According to DFT (PBEsol), HfSnSiGeO₈ (Cmm2) has an incompressibility of 234 GPa.

According to r2SCAN meta-GGA, a Sb atom occupying a Sn lattice site (site 1 of 2) in ordered SnSi₁.₅Ge₀.₅N₄ (Pm) (site fraction 1/4) has a calculated maximum gap around the Fermi energy of 1.104 eV and a calculated gap between the highest occupied and lowest unoccupied levels of 0.205 eV.

According to PET-OMat-S (machine-learned potential), Cu substituting for Pt (site 3 of 4) in Pt4GeSi3 (Pm) (1 in 16) has a substitutional energy of 1.24 eV.

According to r2SCAN meta-GGA, Y substituting for Hf in HfZr4 (P-6m2) (25% Y) has a length of lattice vector a of 3.253 Å, a c-axis length of 25.82 Å, an average distance from the dopant site to its 12 nearest neighbors of 3.319 Å and a relative change in volume per atom of 1.725 %.

According to r2SCAN meta-GGA, the (11-20) surface of BaCaGa4P4 (P-3m1) (5.9 Å film) (remark: doubtful: it includes the strain energy of another functional's geometry) has an E_surf of 0.88 J/m^2.

According to DFT (PBEsol), the (010) facet of TiNiGe₂ (Pmn2₁) (11.5-Å-thick slab) has an electron work function of 4.06 eV.

According to PBE+D3(BJ), Li₂AuAlAs₂ (R3m) has a DOS within ~0.4 eV of E_F of 0.121 states/eV per atom.

According to PBE+D3(BJ), an ultrathin sheet of BiSbSeTe₂ (C2/m) (layer count 3) has an electron affinity χ of 4.51 eV.

According to DFT (PBE), the (001) surface of Ni2GeSi (P21) (4.7 Å film) has a mean nearest-neighbour distance of 2.356 Å, a slab thickness d between the centres of the outermost atoms of 3.303 Å and a shortest interatomic distance d_min of 2.289 Å.

At the PET-OMat-S (machine-learned potential) level, CoAl₆ (Immm) shows a ΔH_f of -0.11 eV atom⁻¹.

According to DFT (PBEsol), the (110) facet of B2 RuSi (4.1-Å-thick slab) has an E_surf of 2.09 J/m^2.

At the DFT (PBEsol) level, a Ga atom occupying an Al lattice site (next to 2 Ag, 6 Al and 4 Ta) in Ta₂AgAl₅ (P4/mmm) (site fraction 1/20) shows a DOS within ~0.4 eV of E_F of 0.516 states/eV per atom.

According to HSE06 hybrid DFT, Cl substituting for Se (next to 1 Pt and 2 Zr) in a sheet of ZrPtS2Se2 (8.33% Cl) (remark: doubtful) has an ionization energy of 6.33 eV.

At the revPBE level, YAl2Ge2 (P-3m1) (remark: doubtful: it includes the strain energy of another functional's geometry) shows a ΔH_f of -0.39 eV atom⁻¹.

According to DFT (PBE), Ta₂WCN₂ (Amm2) has an elastic-constant Debye temperature T_D of 527.0 K.

At the DFT-LDA level, the (100) facet of PtCoAl (I4mm) (6.9-Å-thick slab) shows a DOS within ~0.2 eV of E_F of 0.915 states/eV per atom, an electron spin polarization in an energy window around E_F of -33.54 % and a largest single-site spin moment (m_max) of 1.762 μ_B.